Computed values

RPBE predicts that W₂MoGeSi₅ (I4mm, no. 107) (remark: doubtful: it includes the strain energy of another functional's geometry) has a heat of formation of -0.27 eV atom⁻¹.
PBEsol gives Sr₂ZrNbO₆ (P4/mmm, no. 123) a density of states at the Fermi level of 0.211 states/eV per atom.
MACE-MPA-0 (machine-learned potential) predicts that PtNiSi (F-43m) (at 2.5 GPa) (remark: without LO-TO splitting) has a top zone-centre optical mode of 252 1/cm.
RPBE predicts that TiGe (F-43m, no. 216) has an average volume per atom of 26.2 Å³/atom.
PET-MAD-S 1.6 (machine-learned potential) gives LaYOsMg (F-43m, no. 216) (remark: without LO-TO splitting) a top zone-centre optical mode of 252 1/cm.
LDA gives O3-NaVS₂ (R-3m, no. 166) (remark: doubtful: it includes the strain energy of another functional's geometry) an energy relative to the R3m phase of -15.20 meV/atom.
In the lab, TlInTe2 (I4/mcm) shows a band gap of 0.86 eV (indirect). PBEsol gives tetragonal TlInTe₂ a calculated band-gap energy of 0.49 eV.
rVV10 predicts that ordered Sn₀.₅Ge₀.₅Se₀.₅Te₀.₅ (R3m, no. 160) has an average volume per atom of 29.3 Å³/atom.
r²SCAN gives TlMnHfF₇ (Cmcm, no. 63) a largest atomic spin magnetic moment of 4.650 Bohr magnetons.
PBEsol predicts that LuBi2O4Cl (P4/mmm) has a G_VRH of 41.90 GPa, a VRH Young's modulus of 106.9 GPa, a single-crystal elastic constant C11 of 180.8 GPa, a single-crystal elastic constant C12 of 101.5 GPa and a single-crystal elastic constant C13 of 32.93 GPa.
PBEsol predicts that delta′-NbN (P6₃/mmc, no. 194) (remark: doubtful: it includes the strain energy of another functional's geometry) has a relative energy (rocksalt phase = 0) of -13.28 meV/atom.
As measured, unstrained ScN (Fm-3m) has a Debye temperature of 721 K. r²SCAN gives ScN (Fm-3m) (on the lattice of InN) a Poisson's ratio from the Hill-averaged bulk and shear moduli of 0.153, a longitudinal wave speed c_L in a polycrystal of 8.845 km/s, a polycrystalline shear wave velocity of 5.663 km/s and a Debye temperature Θ_D from the average sound velocity of 794.5 K.